formula; space group; case; lab value; theory; remark; result
trigonal PtSSe; P3m1; uniaxial strain ε = -1% along [11̄00]; -; PBE+D3(BJ); -; V/N 18.4 A^3/atom
cubic BeNaAs; F4̄3m; -; -; PET-MAD-S 1.6 (machine-learned potential); -; "polycrystalline shear modulus in the Voigt-Reuss-Hill approximation 29.59 GPa; E_VRH 76.64 GPa; relative energy E_rel (reference: P63/mmc structure) 317.6 meV atom⁻¹; Voigt-Reuss-Hill Poisson ratio ν_VRH 0.295; polycrystalline longitudinal elastic wave velocity v_l 5.313 km/s; aggregate shear-wave velocity V_S 2.865 km/s"
monoclinic Ni₂PdPtGe₄; Pm; (001) plane strained biaxially by +2.4%, remaining dimensions unchanged; -; PBEsol; -; "average nearest-neighbor distance ⟨d_NN⟩ 2.422 angstrom; shortest center-to-vertex distance in the Ge coordination polyhedron 2.394 angstrom; largest Ge–ligand distance in the first coordination shell 3.006 angstrom"
rhombohedral Mn₃TeO₆; R3̄; (112̄0) plane strained biaxially by -2.25%, remaining dimensions unchanged; -; LDA+U; not the ground state; net spin moment 1.50 Bohr magnetons per atom
Ga2Al2PSb3; Pm; +1.5% biaxial strain in the (001) plane; -; PBEsol; -; "largest Ga–ligand distance in the first coordination shell 2.702 angstrom; strain perpendicular to the (001) plane -0.979 %"
orthorhombic perovskite TiBaO₃; -; -1.2% (100) biaxial strain; -; PBE; -; lowest optical-branch frequency at the BZ center (negative for an imaginary mode) -146.0 cm^-1
monoclinic Sn₂Ge₂SSe₃; Pm; -; -; r2SCAN; -; average electron effective mass 0.38 m₀
L10 FeNi; -; +0.5% (001) biaxial strain; unstrained Fe0.5Ni0.5 (alloy, Fm-3m): saturation moment per atom 1.56 μB (single crystal, 300 K, disordered, volume magnetization); PW91; -; net spin moment 1.63 Bohr magnetons per atom
α-quartz SiO₂; P3₁21; -; bulk modulus 37.4 GPa (quartz); MACE-MPA-0 (machine-learned potential); -; bulk elastic modulus 35 GPa
monoclinic HfGeO₄; P2/c; -; -; PBE; doubtful; reciprocal of the direction-averaged inverse hole effective mass 1.736 m₀
chalcopyrite SnCdAs₂; -; -; formation enthalpy -60.7 kJ/mol; PBEsol; -; formation energy per atom -0.09 eV per atom
orthorhombic VHfSi₄; Amm2; P = 10 GPa; -; PBE; -; electronic DOS in a window of about ±0.2 eV centered on the Fermi energy 0.550 states/eV per atom